With r2SCAN+SOC, we obtain for substitutional bismuth on the tellurium site (Bi_{Te}) in Cd1 S1 Te2 Zn2 (C222) (12.5% Bi-doped) a calculated energy gap between occupied and unoccupied states of 0.000 eV. With PBEsol0, we obtain for substitutional iron on the tantalum site (Fe_{Ta}) in cubic pyrochlore Ca2Ta2O7 (1 out of 8) a calculated energy gap between occupied and unoccupied states of 1.236 eV, a total spin moment ms of the cell of 3 μ_B and a maximum spin magnetic moment on a single atom of 2.780 μ_B. Calculations on a neutral nitrogen-on-carbon antisite defect (N_{C}) (site 1 of 2) in C4 K3 N4 O2 Re1 (P-1) (28 atoms per supercell) with DD-r2SCANH yield a calculated energy gap between occupied and unoccupied states of 4.033 eV and a total spin moment ms of the cell of 1 μ_B. With vdW-DF-cx, we obtain for In substituting for Si (4-fold site) in Co3Si7 (Im-3m) (1 in 28) a calculated energy gap between occupied and unoccupied states of 0.000 eV. Calculations on Ta2VO6 (P42/mnm) with LDA (remark: not the ground state) yield a calculated energy gap between occupied and unoccupied states of 0.000 eV. Calculations on a neutral sulfur vacancy (V_{S}) in Hf2 S1 Se7 Zr2 (P3m1) (48 atoms per supercell) with rVV10 (remark: doubtful: the moment doesn't fit the electron count, so bands are partly filled on this k-mesh) yield a calculated energy gap between occupied and unoccupied states of 0.000 eV. Calculations on substitutional chlorine on the sulfur site (Cl_{S}) (site 5 of 8) in Mo1 S8 Sn2 W1 (P3m1) (1 out of 32) with vdW-DF3-opt1 yield a calculated energy gap between occupied and unoccupied states of 0.000 eV. Calculations on As2 Cr1 (Pnn2) with r2SCAN+rVV10 yield a calculated energy gap between occupied and unoccupied states of 0.000 eV.